{"compound": "CH2C(C)NC adsorbed on the Co/Si termination of CoSi(100)", "method": "optB88-vdW//rev-vdW-DF2", "remark": "the same calculation in rev-vdW-DF2 missed its lab check", "E_form (ref. CH4(g), NH3(g), H2(g)) [eV]": 6.01}
{"compound": "inward C diffusion at Mo(110)", "system": "1.8 × 10¹⁴ C atoms/cm², migration from the most favorable site no deeper than 2.15 Å to the most favorable one 2.15–4.3 Å deep", "method": "r²SCAN+rVV10 on rescaled rev-vdW-DF2 geometries", "overall energy barrier without zero-point correction [eV]": 2.26}
{"compound": "step with initial state cyclo[C(CH(CH3)2)CH2CH2CH(CH3)CH2CH2]* and final state cyclo[C(CH(CH3)2)CH2CH2CH(CH3)CH2CH]* + H* on Ru (0001)", "method": "harmonic transition-state theory on RPBE//rev-vdW-DF2", "log10 kf(200 °C) in s⁻¹": 8.9, "log10 kf(300 °C) in s⁻¹": 9.7, "log10 kf(400 °C) in s⁻¹": 10.2, "base-10 logarithm of the per-site reverse rate constant in s⁻¹ at 300 °C and unit coverages": 1.7}
{"compound": "gas-phase negative ion formation via e⁻ + HfOI → HfO + I⁻", "method": "ωB97M-V//ωB97X-D3(BJ)", "remark": "not checked against measurements", "0 K thermochemical limit for the reaction [eV]": -0.32}
{"compound": "gallium zinc oxide (amorphous, 1 Ga per 1 Zn)", "system": "Zn atom (bonded to 4 O at 1.92 to 2.25 Å), defect-free, melt-quenched sample 2", "method": "r²SCAN", "remark": "such values missed their lab check; a learned potential made the glass", "⁶⁷Zn C_Q [MHz]": 29.7, "η (EFG)": 0.44}
{"compound": "indium zinc oxide (amorphous, 1 In per 1 Zn)", "system": "O atom (bonded to 3 In and 1 Zn; 2.91 Å from the defect) at an O vacancy holding one H (charge +1; as H on metal; the missing O was bonded to 4 In; nearest metals In at 2.1 Å, In at 2.1 Å, In at 2.4 Å, In at 2.5 Å and In at 3.6 Å)", "method": "r²SCAN", "remark": "such values missed their lab check; a learned potential made the glass", "nuclear quadrupole coupling constant C_Q of ¹⁷O [MHz]": 1.26, "η (EFG)": 0.27}
{"compound": "[Ta(C3H7NO2)(OH)5] in aqueous solution", "system": "octahedral, singlet, ligand bound by 1 carboxyl O, protonated at amine N; ligand, in any protonation state: β-alaninate", "method": "B3LYP-D4/C-PCM with no outer waters", "max. harmonic vib. freq. [cm-1]": 3842}
{"compound": "first intermediate in the aqueous cleavage of the Hf-N bond of Hf(NH2)3-NHHf(NH2)3 (a cluster model of a nitrogen-rich nitride of Hf) by H3PO4", "system": "3 further explicit waters, etchant at 1 mol/L, a path on which the metal first binds the new group; at this point: with the bond whole and a new group other than water on the metal", "method": "B3LYP-D4/C-PCM", "Hf(central)–N(leaving) bond length [angstrom]": 2.062}
{"compound": "wurtzite GaN with Y on 8.33% of the cation sites", "system": "(0001) film at +2% biaxial strain, one quasi-random Ga44Y4N48 cell, single domain", "method": "r²SCAN", "remark": "not checked against measurements", "elastic stiffness constant C11 [GPa]": 290, "elastic stiffness constant C12 [GPa]": 107, "elastic stiffness constant C13 [GPa]": 95, "elastic stiffness constant C33 [GPa]": 300, "elastic stiffness constant C44 [GPa]": 92}
{"compound": "bare Cu(111) slab", "system": "reaction SiPh(OMe)3 → C9H13O3Si* + H* (by C-H scission; SiPh(OMe)3 = trimethoxy(phenyl)silane), in-plane cell area 1.48 nm², pressure of the gas 10 Pa", "method": "transition-state theory on rev-vdW-DF2//r²SCAN+rVV10", "remark": "this method missed its lab check on sticking probabilities; assumes that the H is carried off", "log10 of the net rate per site in s⁻¹ at 150 °C, ignoring competing reactions": -7.6, "log10 of the net rate per site in s⁻¹ at 250 °C, ignoring competing reactions": -6.6, "log10 of the net rate per site in s⁻¹ at 350 °C, ignoring competing reactions": -5.9, "log10 of the net rate per site in s⁻¹ at 450 °C, ignoring competing reactions": -5.3}
{"compound": "gaseous (1,5-cyclooctadiene)(ethylcyclopentadienyl)iridium (Ir(EtCp)(cod))", "system": "C atom (bonded to H, 2 C and Ir; C-C 1.43 Å, C-Ir 2.24 Å; one of 2 alike), isolated molecule", "method": "PBEsol ΔSCF on r²SCAN+rVV10 geometries", "remark": "its lab check passed, but lacked some of these elements", "C 1s photoelectron peak position on a vacuum-referenced binding-energy scale calibrated with one experimental line [eV]": 290.03, "C 1s CLS relative to C coordinated to 4 H in an isolated CH4 molecule [eV]": -0.81}
{"compound": "polar o-HfO2 co-doped with cation-site Ta (12.5%) and anion-site N (6.25%)", "system": "zero external stress, random alloy modelled by one Hf28Ta4O60N4 SQS", "method": "HSE06 on r²SCAN+rVV10 geometries", "remark": "not checked against measurements", "calculated VBM–CBM gap (counting any defect levels) [eV]": 4.47}
{"compound": "B-Ta2O5", "system": "Sb_{Ta} center", "method": "HSE06", "minimum Sb–O interatomic distance in charge state -2 [angstrom]": 1.97, "off-centre displacement of the Sb atom at charge -2 [angstrom]": 0.15}
{"compound": "Ru_6 cluster supported on a WS2 monolayer", "system": "most stable configuration found, no reaction with the surface", "method": "rev-vdW-DF2", "remark": "the same calculation in r2SCAN+rVV10 missed its lab check; its magnetic state differs between methods", "energy gain per atom on clustering of isolated adatoms (positive if clustering is favorable) [eV]": 1.61, "energy to remove one atom from the cluster as an isolated adatom [eV]": 2.22, "formation energy per atom with respect to bulk metal [eV]": 2.68, "binding energy per atom relative to free atoms (positive = bound) [eV]": 4.48, "energy required to break up into separate 3- and 3-atom clusters on the surface [eV]": 3.43}
{"compound": "wurtzite GaN alloyed with Zn and Ti at 16.7% and 16.7% of the cation sites, respectively", "system": "(0001) film, -2% biaxial strain, one Ga32Zn8Ti8N48 SQS, single-domain", "method": "PBEsol", "remark": "not checked against measurements", "elastic stiffness constant C11 [GPa]": 319, "elastic stiffness constant C12 [GPa]": 154, "elastic stiffness constant C13 [GPa]": 119, "elastic stiffness constant C33 [GPa]": 347, "elastic stiffness constant C44 [GPa]": 69}
{"compound": "CH3NH2(a) → CH3(a) + NH2(a), CoAl(110), Al/Co termination", "method": "harmonic transition-state theory on optB88-vdW//rev-vdW-DF2", "remark": "the same calculation in rev-vdW-DF2 missed its lab check on barriers", "log10 kf(200 °C) in s⁻¹": -7.4, "log10 kf(300 °C) in s⁻¹": -3.8, "log10 kf(400 °C) in s⁻¹": -1.2, "base-10 logarithm of the per-site reverse rate constant in s⁻¹ at 300 °C and unit coverages": -7.9, "log10 of the reactive sticking probability at 300 °C": -11.7}
{"compound": "cubic BAs", "system": "Sb_{As} center, uncharged defects, concentration 1×10^20 cm^-3", "method": "HSE06 (partly with r²SCAN force constants) + T-matrix and Boltzmann transport", "remark": "the same calculation in r2SCAN missed its lab check", "lattice thermal conductivity κL at room temperature in the mass-only approximation for defect scattering [W/m-K]": 237, "lattice thermal conductivity κL at room temperature including only the force-constant perturbation of the defect [W/m-K]": 786}
{"compound": "Si", "system": "Ca_{i} center, charge +2, atom: Si with 4 Si at 2.31 to 2.50 Å and 1 Ca at 2.58 Å, 2.6 Å from the defect", "method": "r²SCAN ΔSCF", "remark": "such values missed their lab check; one k-point can split like atoms by about 0.3 eV; the frozen core may make Si's shifts 10 to 20% too large", "Si 2p core-level shift relative to the perfect crystal [eV]": 0.97, "initial-state Si 2p binding-energy shift with respect to the pristine crystal [eV]": 1.08, "screening contribution to the Si 2p binding-energy shift with respect to the pristine crystal [eV]": -0.11}
{"compound": "rutile SnO2", "system": "V_{Sn}-Ta_{Sn}, charge -3, atom: O with 1 Ta at 1.83 Å and 1 Sn at 1.99 Å, 1.8 Å from the defect", "method": "HSE06 ΔSCF on r²SCAN geometries", "remark": "such values missed their lab check", "O 1s core-level shift relative to the perfect crystal [eV]": -1.57}
{"compound": "hydrogen interstitial defect in amorphous In-Ga-Zn oxide of metal composition In:Ga:Zn = 2:3:1", "system": "Fermi energy at EC, chemical potential set by ½H2", "method": "DD-PBE0", "remark": "a learned potential made the glass; not checked against measurements", "formation energy spread (1σ) over sites at charge +1 [eV]": 0.23, "site-to-site spread (1σ) in the formation energy of the -1 state with only the hydride counted for the -1 state [eV]": 0.36}
{"compound": "crystalline NiCl2", "space_group": "R-3m", "system": "etch reaction NiCl2(s) + Hhfac(g) → NiCl(hfac)(g) + HCl(g)", "method": "RPBE//r²SCAN+rVV10", "remark": "only r2SCAN+rVV10 has a lab check's verdict", "overall energy of reaction per atom etched [eV]": 0.92}
{"compound": "Al3Ti", "space_group": "I4/mmm, No. 139", "system": "Au_{Al} center, lowest-energy inequivalent site, rich limits bounded by the elemental phases or spontaneous vacancy formation, competing compounds not considered", "method": "optB86b-vdW on r²SCAN geometries", "remark": "not checked against measurements", "dissolution energy of Au from bulk Au (Ti-rich) [eV]": -0.43, "dissolution energy of Au from bulk Au (Al-rich) [eV]": 0.10}
{"compound": "single Mn_Ir defect on a site 0.7 Å under the stepped (211) surface of Ir", "method": "r²SCAN+rVV10 on rescaled rev-vdW-DF2 geometries", "remark": "the same calculation in rev-vdW-DF2 missed its lab check on pure metals", "substitutional incorporation energy of an isolated Mn atom, with the displaced Ir placed in solid Ir [eV]": -4.67, "seg. energy (ref. like site at depth 4.6 Å, negative favors this site) [eV]": -0.39}
{"compound": "ZrN", "space_group": "Fm-3m", "system": "free-standing 0.46 nm thick (100) film, 2 atomic layers", "method": "RPBE on rescaled r²SCAN geometries", "DOS at EF [states/(eV atom)]": 0.518}